Calculated properties

- CrAl (010) surface (Pnma), t_film = 4.1 Å: PBEsol+SOC γ_surf 2.09 J/m²
- AgNCO (P21/m), P substituting for O, 1 in 8: rVV10 (remark: doubtful: it relaxed to a cell whose proportions differ from the given one's by over 8%) calculated width of the largest electronic gap close to E_F 0.670 eV, calculated energy separation between the highest filled and lowest empty states 0.076 eV